First-principles data

Mo₃Se₄Te₂ (space group #164)
functional: r2SCAN+rVV10
remark: without LO-TO splitting
highest zone-center phonon frequency: 301 cm-1